Relaxed structures from a DFT study of the reaction Si2Cl6* → SiCl2SiCl3* + Cl* on Si-terminated NiSi2(111) precovered with 5.2 CO per nm²

They can include metastable forms and reference structures, such as a clean host or a free molecule. Learned potentials proposed many of the starting structures, and made any amorphous part.

A slab (C6Ni36O6Si72), relaxed in rev-vdW-DF2 with the first 54 atoms held:
120
Lattice="11.5344 0 0 -5.7672 9.9891 0 0 0 30" pbc="T T F"
Si 0 2.22 6
Si 3.845 2.22 6
Si 7.69 2.22 6
Si -1.922 5.55 6
Si 1.922 5.55 6
Si 5.767 5.55 6
Si -3.845 8.879 6
Si 0 8.879 6
Si 3.845 8.879 6
Ni 1.922 1.11 6.785
Ni 5.767 1.11 6.785
Ni 9.612 1.11 6.785
Ni 0 4.44 6.785
Ni 3.845 4.44 6.785
Ni 7.69 4.44 6.785
Ni -1.922 7.769 6.785
Ni 1.922 7.769 6.785
Ni 5.767 7.769 6.785
Si 0 0 7.57
Si 3.845 0 7.57
Si 7.69 0 7.57
Si -1.922 3.33 7.57
Si 1.922 3.33 7.57
Si 5.767 3.33 7.57
Si -3.845 6.659 7.57
Si 0 6.659 7.57
Si 3.845 6.659 7.57
Si 1.922 1.11 9.139
Si 5.767 1.11 9.139
Si 9.612 1.11 9.139
Si 0 4.44 9.139
Si 3.845 4.44 9.139
Si 7.69 4.44 9.139
Si -1.922 7.769 9.139
Si 1.922 7.769 9.139
Si 5.767 7.769 9.139
Ni 0 0 9.924
Ni 3.845 0 9.924
Ni 7.69 0 9.924
Ni -1.922 3.33 9.924
Ni 1.922 3.33 9.924
Ni 5.767 3.33 9.924
Ni -3.845 6.659 9.924
Ni 0 6.659 9.924
Ni 3.845 6.659 9.924
Si 0 2.22 10.709
Si 3.845 2.22 10.709
Si 7.69 2.22 10.709
Si -1.922 5.55 10.709
Si 1.922 5.55 10.709
Si 5.767 5.55 10.709
Si -3.845 8.879 10.709
Si 0 8.879 10.709
Si 3.845 8.879 10.709
Si 1.945 3.329 12.286
Si 5.788 3.315 12.275
Si 9.634 3.263 12.277
Si 0.009 6.628 12.287
Si 3.853 6.649 12.283
Si 7.695 6.631 12.272
Si -5.743 9.976 12.273
Si -1.885 9.986 12.276
Si 1.964 9.971 12.284
Ni 3.874 2.215 13.035
Ni -1.941 5.453 13.038
Ni -3.82 8.874 13.026
Ni 0.049 8.875 13.023
Ni 0.042 2.202 13.083
Ni 7.694 2.202 13.108
Ni 5.771 5.533 13.061
Ni 1.925 5.555 13.084
Ni 3.886 8.856 13.076
Si -1.888 7.729 13.667
Si 1.975 1.078 13.856
Si 5.77 1.07 13.886
Si 9.642 1.081 13.851
Si 0.02 4.42 13.899
Si 3.837 4.43 13.854
Si 7.649 4.41 13.925
Si 1.961 7.767 13.928
Si 5.814 7.755 13.864
Si 0.091 2.123 15.447
Si 3.889 2.182 15.416
Si -1.979 5.406 15.364
Si 5.742 5.534 15.445
Si -3.775 8.849 15.398
Si 0.042 8.81 15.415
Si 7.755 2.197 15.475
Si 1.884 5.591 15.51
Si 3.964 8.809 15.482
Ni -1.833 7.645 15.868
Ni 3.81 4.417 16.135
Ni 2.032 1.049 16.179
Ni 5.783 1.053 16.196
Ni 9.676 1.06 16.157
Ni -0.048 4.415 16.236
Ni 5.897 7.73 16.198
Ni 2.001 7.792 16.314
Ni 7.639 4.424 16.379
Si 7.741 0.004 16.858
Si 1.932 3.29 16.88
Si 5.692 3.279 16.892
Si -1.804 3.188 16.963
Si 3.954 6.616 16.995
Si -3.737 6.696 17.014
Si -1.896 9.776 17.01
Si -5.678 9.958 16.997
Si -0.568 6.385 17.406
C -2.144 7.391 17.836
C 1.066 7.33 17.996
C 8.416 3.954 18.144
O -2.09 8.682 18.382
C 7.681 0.381 18.673
C 1.942 3.301 18.715
C 5.311 3.267 18.699
O 1.365 7.51 19.14
O 8.148 4.056 19.294
O 7.635 0.669 19.786
O 5.103 3.214 19.832
O 1.973 3.303 19.87
